Computed values

r2SCAN run on monoclinic RhPtF6 [C2] finished: sizes of spin moments (with spin-orbit coupling, Pt) = 0.49 μB
r²SCAN+rVV10 run on orthorhombic K4Rb3O2I3 [Immm] finished: mean electron mass = 0.36 m_e